At the r²SCAN+rVV10 level, TiZrTaSe6 (P3m1) (+1.5% biaxial strain in the (0001) plane, other dimensions held) (remark: without LO-TO splitting) shows a highest zone-center phonon of 291 cm-1.